First-principles data

r2SCAN meta-GGA gives an O atom (bonded to 1 In and 2 Ga; 2.45 Å from the defect) at interstitial H (charge -1; as H on metal; nearest metals Ga at 1.7 Å, In at 2.0 Å, In at 2.7 Å, Ga at 3.1 Å and Ga at 3.1 Å) in InGaZnO₄ quenched into the amorphous state at 270 K ps⁻¹ (remark: not checked against measurements; a learned potential made the glass; usually not the lowest form at this charge; without the cell's charged background, about 0.2 eV higher per unit of positive charge; with the core hole its sign may differ) an initial-state O 1s binding-energy shift (relative to its element's mean in the defect-free film) of -0.05 eV and an initial-state O 1s binding-energy shift (relative to the same atom without the defect) of -0.43 eV. r2SCAN meta-GGA predicts that an O atom (bonded to 4 Zn; 3.12 Å from the defect) at an O vacancy (charge 0; the missing O was bonded to 1 Ga and 3 Zn; nearest metals Zn at 1.4 Å, Zn at 1.6 Å, Zn at 2.0 Å, Ga at 2.5 Å and Zn at 2.9 Å) in amorphous phase of In-Ga-Zn-O with 1:3:6 cation stoichiometry (remark: not checked against measurements; a learned potential made the glass; with the core hole its sign may differ) has an initial-state O 1s binding-energy shift (relative to its element's mean in the defect-free film) of -0.24 eV and an initial-state O 1s binding-energy shift (relative to the same atom without the defect) of 0.01 eV.